Computed values

* P42/nmc tetragonal ZrO2, Cr on 12.5% of cation sites, compensating O vacancies on 3.12% of O sites, relaxed lattice parameters and positions (zero stress), one Zr28Cr4O62 SQS, no configurational averaging: r2SCAN (remark: the same calculation in r2SCAN+rVV10 missed its lab check; the tetragonal cell is distorted, and is tetragonal only on average) total energy difference with respect to the polar Pca2_1 polymorph -16.1 meV per formula unit
* nonpolar orthorhombic Pbcn polymorph of Hf0.5Zr0.5O2 at an Si cation fraction of 3.12%, relaxed lattice parameters and positions (zero stress), one Zr16Hf15SiO64 SQS, no configurational averaging: r2SCAN+rVV10 (remark: not checked against measurements) total energy difference with respect to the polar Pca2_1 polymorph 69.4 meV per formula unit
* Hf0.5Zr0.5O2 in the non-polar Pbcn phase with W substituting on 12.5% of cation sites and cation vacancies on 6.25% of cation sites compensating the charge, relaxed lattice parameters and positions (zero stress), one Zr14Hf12W4O64 SQS, no configurational averaging: r2SCAN+rVV10 (remark: not checked against measurements; the polar phase is strongly distorted) total energy difference with respect to the polar Pca2_1 polymorph -8.3 meV per formula unit
* monoclinic (P21/c) HfO2 with Zr on 25% of the cation sites, with the dopants filling adjacent cation planes in turn, normal to the polar phase's c axis, stress-free, Hf24Zr8O64 cell: r2SCAN+rVV10 (remark: not checked against measurements) total energy difference with respect to the polar Pca2_1 polymorph -41.4 meV per formula unit
* Mn-doped antipolar orthorhombic Pbca ZrO2 with 3.12% Mn on the cation sites and 1.56% charge-compensating O vacancies on the O sites, relaxed lattice parameters and positions (zero stress), one Zr31MnO63 SQS, no configurational averaging: LDA (remark: not checked against measurements) total energy difference with respect to the polar Pca2_1 polymorph -9.8 meV per formula unit
* monoclinic (P21/c) ZrO2 with Ce on 12.5% of the cation sites, stress-free, one quasi-random Zr28Ce4O64 cell: r2SCAN (remark: not checked against measurements) total energy difference with respect to the polar Pca2_1 polymorph -25.3 meV per formula unit
* HfO2 in the monoclinic P21/c phase with cation-site fractions of 6.25% Y and 3.12% Ce and a compensating O-site vacancy fraction of 1.56%, relaxed lattice parameters and positions (zero stress), one Hf29Y2CeO63 SQS, no configurational averaging: PBEsol (remark: not checked against measurements) total energy difference with respect to the polar Pca2_1 polymorph -38.7 meV per formula unit
* monoclinic P21/c Hf0.5Zr0.5O2 doped with 12.5% C on the cation sites, relaxed lattice parameters and positions (zero stress), one Hf14Zr14C4O64 SQS, no configurational averaging: PBEsol (remark: not checked against measurements) total energy difference with respect to the polar Pca2_1 polymorph -46.0 meV per formula unit
* tetragonal P42/nmc phase of HfO2 with Gd (12.5% of cation sites) and Ti (6.25% of cation sites), charge-balanced by vacancies on 3.12% of the O sublattice, relaxed lattice parameters and positions (zero stress), one Hf26Gd4Ti2O62 SQS, no configurational averaging: HSE06 on r2SCAN+rVV10 geometries (remark: the same calculation in r2SCAN+rVV10 missed its lab check; the polar phase is strongly distorted; the tetragonal cell is distorted, and is tetragonal only on average; nearer to cubic than to tetragonal) total energy difference with respect to the polar Pca2_1 polymorph -31.9 meV per formula unit
* non-polar orthorhombic Hf0.5Zr0.5O2 (space group Pbcn) doped with 6.25 cat.% Sb and charge-balanced by oxygen vacancies on 1.56% of oxygen sites, relaxed lattice parameters and positions (zero stress), one Hf15Zr15Sb2O63 SQS, no configurational averaging: r2SCAN (remark: not checked against measurements) total energy difference with respect to the polar Pca2_1 polymorph 52.5 meV per formula unit
* Al-doped antipolar orthorhombic Pbca HfO2 with 18.8% Al on the cation sites and 4.69% charge-compensating O vacancies on the O sites, relaxed lattice parameters and positions (zero stress), one Hf26Al6O61 SQS, no configurational averaging: r2SCAN+rVV10 (remark: not checked against measurements; the polar phase is strongly distorted) total energy difference with respect to the polar Pca2_1 polymorph -11.6 meV per formula unit
* Ba-doped antipolar orthorhombic Pbca Hf0.5Zr0.5O2 with 3.12% Ba on the cation sites and 1.56% charge-compensating O vacancies on the O sites, relaxed lattice parameters and positions (zero stress), one Zr16Hf15BaO63 SQS, no configurational averaging: PBEsol (remark: not checked against measurements) total energy difference with respect to the polar Pca2_1 polymorph -14.3 meV per formula unit
* antipolar orthorhombic (Pbca) HfO2 with Sc on 3.12% of the cation sites and Nb on 3.12% of the cation sites, stress-free, one quasi-random Hf30ScNbO64 cell: r2SCAN (remark: not checked against measurements) total energy difference with respect to the polar Pca2_1 polymorph -15.4 meV per formula unit
* Hf0.25Zr0.75O2 in the antipolar orthorhombic phase, space group Pbca (No. 61), relaxed lattice parameters and positions (zero stress), one Zr24Hf8O64 SQS, no configurational averaging: r2SCAN+rVV10 (remark: not checked against measurements) total energy difference with respect to the polar Pca2_1 polymorph -15.3 meV per formula unit
* Pbca Hf0.5Zr0.5O2 with 3.12% Ge cation-site substitution and 3.12% uncompensated O-site vacancies, relaxed lattice parameters and positions (zero stress), one Zr16Hf15GeO62 SQS, no configurational averaging: r2SCAN (remark: not checked against measurements) total energy difference with respect to the polar Pca2_1 polymorph -0.6 meV per formula unit
* tetragonal (P42/nmc) ZrO2 with Bi on 6.25% of the cation sites and compensating vacancies on 1.56% of the O sites, stress-free, one quasi-random Zr30Bi2O63 cell: HSE06 on r2SCAN+rVV10 geometries (remark: the same calculation in r2SCAN+rVV10 missed its lab check) total energy difference with respect to the polar Pca2_1 polymorph 15.1 meV per formula unit